Calculated properties

Q: What does DFT-r2SCAN give for niobium trialuminide [I4/mmm, tetragonal]?
A: The ΔE_f is -0.40 eV/atom.